According to HSE06, In substituting for Pt in L12 Fe3Pt [Pm-3m] (1 in 8) (remark: doubtful: the cells may be in different spin or electronic states, so their differences needn't come from the stated change) has an electronic density of states near the Fermi level (within about 0.4 eV) of 0.398 states/eV per atom, a degree of spin polarisation around EF of -47.07 %, a total magnetization of the cell of 76.12 μB and a maximum local spin moment of 3.297 μB. According to rev-vdW-DF2, Nb2Se [P4/nmm] has a formation energy from the elements of -0.54 eV per atom. According to HSE06, a Pt atom occupying a Li lattice site (PtLi) in ZrBa2Li2S5 [C2/m] (1/6 substitution) has a calculated highest occupied to lowest unoccupied eigenvalue gap of 1.002 eV, a total magnetization of the cell of 1 μB and a maximum local spin moment of 0.481 μB. At the PBEsol level, the (110) surface of Sr4GaBi [C2/c] (15.1 Å film) (remark: doubtful: a label or description may not fit the structure that was computed) shows an electron work function of 2.58 eV. At the PET-MAD-S 1.6 (machine-learned potential) level, Bi substituting for Sn in SnGeSi3 [R-3m] (1 in 6) shows a substitution energy of 0.93 eV. According to r2SCAN+D3(BJ)-ATM, a neutral Zr antisite on the Hf site (ZrHf) (site 2 of 4) in ZrHf4S6Se4 [P3m1] (vs. pure elements, 45 atoms/cell) has a ΔEf of 0.00 eV. At the r2SCAN level, the Zn2NI(100) surface [Pnma] (9.5 Å thick film) shows an electron affinity χ of 4.27 eV. At the HSE06 level, a neutral Cu interstitial defect (Cu_i) in Zn5MgS4Se2 [Cm] (vs. pure elements, 24 atoms/cell) (remark: doubtful: it includes the strain energy of another functional's geometry) shows a ΔEf of 2.96 eV. At the r2SCAN level, a neutral missing Y atom (VY) in Au2YMg [P4/mmm] (vs. pure elements, 32 atoms/cell) shows a ΔEf of 1.91 eV. According to r2SCAN, a Ca atom occupying a Mg lattice site (CaMg) (4-fold site) in β′-Mg9Si5 (1/18 substitution) has a substitution energy of -0.59 eV. At the HSE06 level, the IrSc6Sb2(10-10) surface [P-62m] (6.6 Å thick film) shows an electronic density of states near the Fermi level (within about 0.2 eV) of 0.718 states/eV per atom. According to BEEF-vdW, the PdCs2H4(100) surface [P42/mnm] (12.2 Å thick film) has an IP of 4.27 eV. At the HSE06+D3(BJ) level, a neutral Te vacancy (site 1 of 4) in VPt3Te8 [P-3m1] (36-atom cell) shows a total magnetization of the cell of 6.694 μB and a maximum local spin moment of 2.433 μB. At the r2SCAN+rVV10 level, a neutral H interstitial defect (H_i) in Al3Cu2NiIr2 [Cmm2] (vs. pure elements, 32 atoms/cell) shows a ΔEf of 0.49 eV. At the PBEsol level, ordered PtSe0.25S0.75 [Pm-3m] (remark: doubtful: the cell and its end members may not have kept one structure) shows a mixing enthalpy with respect to Fm-3m PtS and Fm-3m PtSe of 28.75 meV atom⁻¹. According to GW (G₀W₀@r2SCAN), a Cd atom occupying a Zn lattice site (CdZn) in Ag2ZnI4 (silver tetraiodozincate) [Pmn21] (1/4 substitution) has a calculated largest gap near EF of 3.536 eV and a calculated highest occupied to lowest unoccupied eigenvalue gap of 3.536 eV. According to optB88-vdW, an In atom occupying a Pd lattice site (InPd) (site 2 of 3) in Pd3RhTe6 [R3] (1/12 substitution) (remark: doubtful: it includes the strain energy of another functional's geometry) has a substitution energy of 0.49 eV. At the HSE06 level, Cd18SnSe17 [R3m] (remark: doubtful) shows a calculated largest gap near EF of 0.307 eV. At the r2SCAN+SOC level, the neutral Sn self-interstitial (Sn_i) in SnCu6O8 [Fm-3m] (30-atom host supercell) shows an electronic density of states near the Fermi level (within about 0.4 eV) of 0.468 states/eV per atom. According to PBEsol+SOC, the CuCo3(110) surface [P4/mmm] (3.5 Å thick film) has an E_surf of 2.50 J/m2. At the r2SCAN level, the RhMo4V5(110) surface [P4/mmm] (4.3 Å thick film) shows an E_surf of 2.78 J/m2. At the PET-OMAD-S (machine-learned potential) level, AlIn2AsSb2 [P1] shows an average volume per atom of 30.4 Å^3/atom. According to r2SCAN+SOC, a neutral Sc antisite on the Pt site (ScPt) in AuPt2Sc3 [P4/mmm] (24-atom host supercell) (remark: doubtful: the average over energy may be far from the value at the Fermi level itself, and can even change the other way) has an electronic density of states near the Fermi level (within about 0.4 eV) of 0.629 states/eV per atom. According to HSE06, a S atom occupying an O lattice site (SO) (next to 1 Ge and 1 Hf) in HfSr3Ge2O9 [P-3m1] (1/27 substitution) has a unit cell dimension a of 5.589 Å, a unit-cell parameter c of 6.857 Å, a mean dopant-site bond length (CN = 2) of 2.299 Å and a relative change in volume per atom of 3.220 %.